DFT results

- AgGd15Ca8O32 [C2/m]: r2SCAN meta-GGA G 42 GPa, elastic modulus (E) 113 GPa
- luzonite-type In0.25Ga0.75As, (100) facet: r2SCAN meta-GGA surface energy per unit area 0.83 J/m²
- InScNa2S4 [R-3m]: G₀W₀@r2SCAN (with r2SCAN's spin-orbit coupling added) theoretical direct bandgap Eg,dir (G0W0 with SOC) 3.87 eV, theoretical minimum direct gap minus fundamental gap from G0W0 with spin-orbit coupling 0.35 eV
- AlBeMgF7 [P21/c]: HSE06 hybrid DFT formation energy from the elements -3.58 eV per atom
- GaFe2B2 [Cmmm], (041) facet: r2SCAN meta-GGA E_vac − EF 4.58 eV
- sodium antimony disulfide [P1]: r2SCAN meta-GGA formation energy from the elements -0.79 eV per atom
- Zr4SiCN4 [P63mc]: r2SCAN meta-GGA volume per atom 11.8 Å³/atom
- Cu3Ni2Y [Imm2]: DFT (PBEsol) average energy of a set of vacancies 1.54 eV
- Sc6B8NF [P3m1]: DFT (PBEsol) bulk modulus B0 177 GPa
- Hf2Ga2N [P63/mmc], (10-10) surface: r2SCAN meta-GGA surface energy per unit area 1.33 J/m²
- Al2Sc4N3 [P-3m1], (01-12) facet: r2SCAN meta-GGA E_vac − EF 2.68 eV
- HfY2CaSe6 [C2/m]: r2SCAN+rVV10 theoretical band gap 1.88 eV